Calculated properties

Within r2SCAN, Y₄CoAg (C2/c) is found to have a Co-site Vzz of 1.84 ×10²¹ V/m², a cobalt electric field gradient (EFG) asymmetry parameter of 0.55, a magnitude of the Co quadrupole coupling constant of 18.7 MHz, a max. NQR freq. (Co) of 3.88 MHz, an Ag-site Vzz of -6.07 ×10²¹ V/m² and a silver electric field gradient (EFG) asymmetry parameter of 0.02.
Sc3Pd2Zn3 (P-62m) was studied in r2SCAN, where its Sc-site Vzz equals 3.11 ×10²¹ V/m², its scandium electric field gradient (EFG) asymmetry parameter equals 0.05, its magnitude of the Sc quadrupole coupling constant equals 16.6 MHz, its max. NQR freq. (Sc) equals 3.55 MHz, its Pd-site Vzz equals 12.3 ×10²¹ V/m² and its palladium electric field gradient (EFG) asymmetry parameter equals 0.00.
Within r²SCAN+rVV10, HfVAt₆ (P3̄1m) is found to have a Hf-site Vzz of -4.84 ×10²¹ V/m², a hafnium electric field gradient (EFG) asymmetry parameter of 0.00, a magnitude of the Hf quadrupole coupling constant of 394 MHz, a max. NQR freq. (Hf) of 84.5 MHz, a V-site Vzz of 0.32 ×10²¹ V/m² and a vanadium electric field gradient (EFG) asymmetry parameter of 0.00.
Within r2SCAN, Sr2NiRh3 (R-3m) is found to have a Sr-site Vzz of -0.53 ×10²¹ V/m², a strontium electric field gradient (EFG) asymmetry parameter of 0.22, a magnitude of the Sr quadrupole coupling constant of 3.89 MHz, a max. NQR freq. (Sr) of 0.646 MHz, a Ni-site Vzz of -1.56 ×10²¹ V/m² and a nickel electric field gradient (EFG) asymmetry parameter of 0.11.